Computed values

## a-InGaZnO4, Ga atom (bonded to 5 O; 3.83 Å from the defect) at an O vacancy (charge +2; the missing O was bonded to 1 In, 1 Ga and 1 Zn; nearest metals In at 2.1 Å, Ga at 2.3 Å, Zn at 2.4 Å, In at 3.0 Å and In at 3.4 Å)
r²SCAN results
remark: such values missed their lab check; a learned potential made the glass; the sign means little, as η is near 1
NQCC C_Q for Ga-71: -24.0 MHz
EFG asymmetry parameter η: 0.92

## amorphous SiO2 film surface with an areal OH density of 4.1/nm², reaction O-H* + Ru(EtCp)2 → O-Ru(EtCp)* + EtCpH (Ru(EtCp)2 = bis(ethylcyclopentadienyl)ruthenium) at a full inhibitor layer of (3-aminopropyl)triethoxysilane (bound by APTES + H* → SiC7H18NO2* + C2H6O; 1.4 per nm²), 1.45 nm² cell
rev-vdW-DF2//r2SCAN+rVV10 results
remark: not checked against measurements; one patch of a glass that a learned potential made; the slab has a lower form
E(adsorbed products) − E(separated reactants): 1.25 eV